HSE06 predicts that the point defect Mo(Ti) in tetragonal strontium titanate (charge +1, spin 1/2, about C1 symmetry, nucleus: O with 1 Mo at 1.86 Å, 1 Ti at 2.14 Å and 2 Sr at 2.69 to 2.73 Å, 1.86 Å from the atom with the most spin) (remark: some of the distortion may be the host's own) has a Fermi contact hyperfine coupling a_iso of ¹⁷O of 3.08 MHz, a ¹⁷O anisotropic HFCC A_aniso (A∥ = A_iso + 2A_aniso) of -1.64 MHz, a ¹⁷O NQCC of 0.49 MHz, a η_EFG of 0.88, a Voronoi spin population of the atom of -0.016 electrons and an atomic s spin population ρs (PAW sphere) of -0.001 electrons.
HISS gives the point defect Sr(Hf) in polar orthorhombic hafnium oxide (space group Pca2₁) (total magnetic moment 2 μB for q = +2 and 1 μB for q = +1, metastable configuration at q = +1) (remark: the same atoms are lower as another defect; such values missed their lab check) a spectral width of the emission at T = 0 K (e⁻ capture, initial q = +2) of 0.53 eV.
RPBE on rescaled r²SCAN geometries predicts that P bound to the Mo vacancy in MoSi₂ (molybdenum disilicide) (space group I4/mmm) (P with 7 Si and 1 Mo neighbors, incl. vacancy formation, μ_P from PH₃ with H₂ released, μ_Mo from pure Mo) (remark: not checked against measurements; vacancy energies converge slowly with the cell's size in this crystal) has a solution energy E_sol excluding zero-point energy of 5.38 eV and an energy of solution corrected for zero-point vibrations using r2SCAN frequencies of 5.21 eV.
rev-vdW-DF2//r²SCAN+rVV10 gives the reaction BH3(g) → BH2* + H* (dissociative adsorption) at the two atoms of one dimer (bare Si and bare Si) on 3C-SiC(001)-2x1, H-covered except at the site (1.52 nm² slab cell) (remark: not checked against measurements) an adsorption energy before reaction (negative if bound) of -1.70 eV and a reaction energy ΔE, separated reactants → product of -3.30 eV.
ωB97X-D3(BJ) gives the pre-reactive complex in the gas-phase reaction of MoF₅ with HN(CH₃)₂ forming Mo(N(CH₃)₂)F₄ and HF (spin doublet) a H-F bond distance (bond that forms during the reaction) of 2.30 Å and a bond order (Mayer) of the H–F bond formed on going from reactants to products of 0.00.
r²SCAN+rVV10 predicts that the reaction O-H* + SbBr3 → O-SbBr2* + HBr (first ligand exchange) on α-cristobalite SiO₂(101) surface with a single-silanol density of 4.9 nm⁻² (1.63 nm² slab cell) has a ΔZPE‡ (transition state minus adsorbed state) of -0.14 eV, a ZPE contribution to the saddle-point energy relative to the separated reactants of -0.14 eV, a change in zero-point energy on adsorption, before reaction of 0.01 eV and a ZPE correction to the reaction energy, separated reactants → separated products of -0.13 eV.
rev-vdW-DF2 gives Ru(CO)₅(ads) on O-precovered Ru(0001) with an O areal density of 10.1 × 10^14 cm⁻² (simulation cell of 1.59 nm² in the surface plane) (remark: an adsorbed state may be short-lived) a net atoms-in-molecules (AIM) charge of the adsorbate of 0.05 e, a ΔΦ_ads of -0.38 eV and a harmonic ν_max of the adsorbate of 2086 cm-1.
r²SCAN+rVV10//rev-vdW-DF2 gives Ti(N(CH3)2)2Cl adsorbed on Al-terminated Al3Ti(110) precovered with 8.6 C per nm² (simulation cell of 1.4 nm² in the surface plane) (remark: the same calculation in rev-vdW-DF2 missed its lab check on clean surfaces; the surface itself rearranges; the layer rearranges into a higher form than its reference, and a lower one may exist; an adsorbed state may be short-lived; the layer has a lower arrangement that the search missed; may include a further rebuilding of the surface) a formation energy w.r.t. Ti(s) + CH₄(g) + NH₃(g) + HCl(g) + H₂(g) of -2.33 eV and a ΔΔE_ads vs. clean surface (positive = weaker binding) of -1.97 eV.
r²SCAN+rVV10//rev-vdW-DF2 gives the bond scission of adsorbed CHF₂ that gives CF₂* and H* on rhodium (100) (remark: not checked against measurements) an energy change of the surface reaction, each species adsorbed on its own of -0.65 eV.
RPBE//rev-vdW-DF2 gives Al(CH3CH(CH2)CH3)2(N(CH3)2) adsorbed on Al-terminated D023-ZrAl3(110) (remark: the same calculation in rev-vdW-DF2 missed its lab check; some starts fell apart, so it may be short-lived) a ΔE_ads (negative for stable adsorption) of -0.38 eV and a formation energy referenced to solid Al and gas-phase CH₄, NH₃ and H₂ of 8.10 eV.
HISS gives N on O's site with added H near the interface of amorphous SiO2 on amorphous InGaZnO4 (model 2) (6.4 Å into the amorphous InGaZnO4 from interface 1) (remark: one site in one model; its depth differs with its charge; not checked against measurements) a hydrogen binding energy (positive when bound, relative to the free atom) for a charge-conserving reaction at q = 0 of 4.48 eV and an E_bind of H (isolated-atom reference, positive = stable against loss of the atom), EF at the amorphous InGaZnO₄ CBM of 2.74 eV.
RPBE//rev-vdW-DF2 gives ligand loss from Al(N(CH₃)₂)2F* to give Al(N(CH₃)₂)F* and N(CH₃)₂* on aluminum/ruthenium-terminated RuAl(110) an activation energy from the adsorbed reactant of 0.72 eV and a TS energy vs. gas-phase reactant of -0.47 eV.